Computed values

Within r2SCAN, cubic Na3PSe4 [I-43m] is found to have a formation energy per atom of -0.9 eV/atom. Sr4Ge4SeS7 [P21] was studied in r2SCAN+rVV10, where its formation energy per atom equals -1.4 eV/atom.